Computed values

Within PBE, a free-standing 2D crystal of GeSe (biaxial strain ε_∥ = +1%) (remark: doubtful) is found to have an electron affinity χ of 3.3 eV.

Within PBE, a free-standing 2D crystal of BiSbSeTe2 (remark: doubtful) is found to have an electron affinity χ of 4.6 eV.

Within HSE06@PBE, a sheet of Bi2S3 is found to have an electron affinity χ of 5.1 eV.

Within r²SCAN+rVV10, a free-standing 2D crystal of ordered InTe0.5Se0.25S0.25 (uniaxial strain ε_xx = -0.75%, x ∥ shortest lattice vector) (remark: doubtful) is found to have an electron affinity χ of 4.2 eV.

A sheet of WMoS4 (+0.75% biaxial strain in its plane) was studied in PBEsol, where its electron affinity χ equals 4.2 eV.

Within vdW-DF2, a free-standing 2D crystal of GaSe is found to have an electron affinity χ of 4.8 eV.

A free-standing 2D crystal of ScSbSe2Te was studied in HSE06 (remark: doubtful), where its electron affinity χ equals 3.6 eV.

Within WC, a sheet of WSeTe (-2.4% biaxial strain in its plane) is found to have an electron affinity χ of 3.3 eV.